Compound & Symmetry & Theory & Remark & Formation energy from the elements [eV atom⁻¹] \\
\hline
Pd4Ge4Se3S & P1 & LDA & doubtful: it includes the strain energy of another functional's geometry & -0.49 \\
Rh3 Y2 Zr1 & P-3m1 & MS-B86bl & doubtful: it includes the strain energy of another functional's geometry & -0.79 \\
Ge1 Ti1 & Cmcm & optB86b-vdW & doubtful: it includes the strain energy of another functional's geometry & -0.61 \\
Hg2 Se3 Te2 Zn3 & Cm & GGA-PBEsol & - & -0.38 \\